DFT results

orthorhombic ZnAs was studied in DFT (PBE), where its E_form equals -0.13 eV per atom.
Within DFT (PBE), intermetallic Sr2Pt5Cd5 in Amm2 (remark: doubtful: it includes the strain energy of another functional's geometry) is found to have an E_form of -0.44 eV per atom.
Within DFT (PBE), K2Au2GeSe4 in Fddd is found to have an E_form of -0.64 eV per atom.
ordered Zr0.25Ti0.75N in C2/m was studied in DFT (PBE), where its E_form equals -1.78 eV per atom.
AlGa5As4Sb2 in P1 was studied in r2SCAN+D3(BJ) (remark: doubtful: it includes the strain energy of another functional's geometry), where its E_form equals -0.36 eV per atom.
Within DFT (PBEsol), the rubidium oxide Rb2O in R-3m (remark: doubtful: it includes the strain energy of another functional's geometry) is found to have an E_form of -0.96 eV per atom. Experimentally, Rb2O (Fm-3m) has a formation enthalpy of -330.8 kJ/mol, or -1.143 eV/atom (298 K).
Within revPBE, the hafnium telluride HfTe2 in P-3m1 (remark: doubtful: it includes the strain energy of another functional's geometry) is found to have an E_form of -0.80 eV per atom.
BN in P-6m2 was studied in vdW-DF-cx, where its E_form equals -1.35 eV per atom. When BN (hexagonal, P63/mmc) is measured, the formation enthalpy is -254.4 kJ/mol, or -1.318 eV/atom (298 K).
Within DFT (PBE), TaNb2Ge6 in C222 (remark: doubtful: it includes the strain energy of another functional's geometry) is found to have an E_form of -0.28 eV per atom.
the lead cadmium telluride PbCdTe2 in R3m was studied in DFT-LDA, where its E_form equals -0.14 eV per atom.
CuSnO2 in P4mm was studied in rev-vdW-DF2, where its E_form equals -0.96 eV per atom.
LuScAsP in I-4m2 was studied in PET-MAD-S 1.6 (machine-learned potential), where its E_form equals -1.70 eV per atom.
Within DFT (PBEsol), orthorhombic Cu2GeSe3 in Imm2 is found to have an E_form of -0.22 eV per atom. In experiments on it, the formation enthalpy is -174.5 kJ/mol (298 K, EMF).
Within DFT (PBE), SiO2 in P6422 is found to have an E_form of -2.80 eV per atom. Experimentally, SiO2 (alpha, P3121) has a formation enthalpy of -910.94 kJ/mol (298 K).
Within SCAN, the hafnium tantalum tungsten carbide HfTa2W3C6 in Pm (remark: doubtful: it includes the strain energy of another functional's geometry) is found to have an E_form of -0.23 eV per atom.
Zr8C3N5 in Cmm2 was studied in rSCAN (remark: doubtful: it includes the strain energy of another functional's geometry), where its E_form equals -1.71 eV per atom.
Within DFT-LDA, Zr3GeO8 in I-42m is found to have an E_form of -3.39 eV per atom.
Within DFT (PBEsol), the aluminum indium nitride Al5InN6 in C2/m is found to have an E_form of -1.02 eV per atom.
MnP-type PdSi in Pnma was studied in DFT (PBE) (remark: doubtful: it includes the strain energy of another functional's geometry), where its E_form equals -0.53 eV per atom. When it is measured, the formation enthalpy is -54 kJ/mol.
Ir2SbAsS2 in P21 was studied in DFT-LDA (remark: doubtful: it includes the strain energy of another functional's geometry), where its E_form equals -0.64 eV per atom.
intermetallic Fe4Cu2PtNi in Amm2 was studied in DFT (PBEsol), where its E_form equals 0.03 eV per atom.
Within DFT (PBE), Hg4Cd4Se4TeS3 in Imm2 is found to have an E_form of -0.37 eV per atom.
Within DFT (PBEsol), the zirconium titanium nitride ZrTi2N3 in I4/mmm is found to have an E_form of -1.90 eV per atom.
Within DFT-LDA, Hg3Mg3SeS5 in P31m (remark: doubtful: it includes the strain energy of another functional's geometry) is found to have an E_form of -0.82 eV per atom.